gaseous c-C3F6⁺, doublet, rearranged, cation of: hexafluorocyclopropane by ωB97X-D3(BJ) -> minimum C atomic spin population (Hirshfeld) 0.06, highest C Hirshfeld spin population 0.30
gaseous C2F5CN⁺, doublet, much stretched, cation of: pentafluoropropionitrile by ωB97X-D3(BJ) (remark: DFT may falsely share the charge between the ion's pieces) -> minimum C atomic spin population (Hirshfeld) 0.00, highest C Hirshfeld spin population 0.24, Hirshfeld spin population ρ_spin(N) 0.15